Simulation summary

crystal	symmetry	system	functional	remark	M_tot per cell [μB]	max. atomic spin moment ms [μB]
TiSiC₂	P3m1	In_Si defect (site 2 of 3), on 1 of 9 sublattice sites	PBEsol	doubtful	0.500	0.054